First-principles data

reaction Cu(C2H4)* → Cu* + C2H4* on Al-terminated θ-CuAl2(001) / RPBE//rev-vdW-DF2 / activation barrier from the adsorbed reactant: 0.28 eV
dissociation of adsorbed Al(CH3)Cl2 into adsorbed Al(CH3)Cl and Cl on Mo(321) / optB88-vdW//rev-vdW-DF2 (remark: the same calculation in rev-vdW-DF2 missed its lab check; the saddle is mainly another motion than the bond's breaking; further bonds break past the saddle; the top lies below the separated reactants or products) / activation barrier from the adsorbed reactant: -0.01 eV / energy of the transition state relative to the gas-phase reactant: -3.04 eV
dissociation of adsorbed CH3NCCH2 into adsorbed CH3NCCH and H on Ru(10-11) / RPBE//rev-vdW-DF2 / activation barrier from the adsorbed reactant: 0.51 eV / energy of the transition state relative to the gas-phase reactant: -1.63 eV
surface reaction MoOCl4_ad → MoOCl3_ad + Cl_ad on Si-terminated MoSi2(112) (tetragonal phase) in the presence of 19.4 coadsorbed Mo per nm², 1.24 nm² cell / optB88-vdW//rev-vdW-DF2 (remark: the same calculation in rev-vdW-DF2 missed its lab check on clean surfaces' barriers; the surface itself rearranges; the layer rearranges into a lower form than its reference; an adsorbed state may be short-lived; it may split as it lands; the saddle has no imaginary mode on a rigid slab; an earlier saddle may be higher; the top lies below the separated reactants or products) / activation barrier from the adsorbed reactant: -0.06 eV
the reaction Ir(EtCp)(cod)* → Ir(cod)* + (EtCp)* on Ir(111) precovered with 0.6 (EtCp) per nm², 1.61 nm² cell, cod: 1,5-cyclooctadiene / RPBE//rev-vdW-DF2 (remark: a lower path, on which other bonds change too, may exist; the saddle is mainly another motion than the bond's breaking; the reactant is unbound in this method, so this means little) / activation barrier from the adsorbed reactant: 1.36 eV
reaction Rh(acac)(cod)* → Rh(CH3C(O)CHC(CH2)O)(cod)* + H* on Rh(111) precovered with 3.8 NH per nm², 1.57 nm² cell, acac: acetylacetonate, cod: 1,5-cyclooctadiene / optB88-vdW//rev-vdW-DF2 (remark: the same calculation in rev-vdW-DF2 missed its lab check on clean surfaces' barriers; the barrier may be too high, as the path starts above the reactants' lowest state) / activation barrier from the adsorbed reactant: 0.85 eV / energy of the transition state less that on the clean surface, both relative to the gas: 1.02 eV
SiI2* decomposition to SiI* + I* on the Si termination of C49-TiSi2(021) in the a < c < b cell setting / optB88-vdW//rev-vdW-DF2 (remark: the same calculation in rev-vdW-DF2 missed its lab check; an adsorbate has partly split; the saddle has no imaginary mode on a rigid slab) / activation barrier from the adsorbed reactant: 0.00 eV
the reaction CH3NCH* → CH2NCH* + H* on Ni/Si-terminated NiSi(010) (axes b < a < c) / RPBE//rev-vdW-DF2 / activation barrier from the adsorbed reactant: 0.94 eV
the reaction Ti(C2H5)CpCl2* → Ti(C2H4)CpCl2* + H* on Al-terminated Al3Ti(110) / optB88-vdW//rev-vdW-DF2 (remark: the same calculation in rev-vdW-DF2 missed its lab check; a bond is so stretched that an adsorbate may be little more than its pieces; the barrier may be too low, as DFT didn't follow the whole path; the barrier may be far too high, as the path may not begin at the reactant's lowest pose) / activation barrier from the adsorbed reactant: 0.87 eV